r²SCAN+U predicts that manganolangbeinite (K₂Mn₂(SO₄)₃) has a mean Bader charge (K) of 0.91 e, a mean Bader charge (Mn) of 1.66 e, a mean Bader charge (S) of 4.10 e and a mean Bader charge (O) of -1.45 e.